DFT results

triclinic ZnGa2SeTe3 (space group P1), P1 ordering, 50% unlike pairs by HSE06 hybrid DFT => calculated bandgap 1.85 eV
monoclinic TaSn2PtS8 (tantalum tin platinum sulfide) (space group P2/m) by r2SCAN+rVV10 => shortest bond length from Sn to its first coordination sphere 2.545 angstrom, largest Sn–ligand distance in the first coordination shell 2.555 angstrom
triclinic C20H10N2 (space group P-1), external pressure of 4.5 GPa by DD-RSH-CAM => calculated bandgap 1.57 eV
TaSn2Se4Te2 (space group P3m1) by SCAN+rVV10 => E_form -0.14 eV atom⁻¹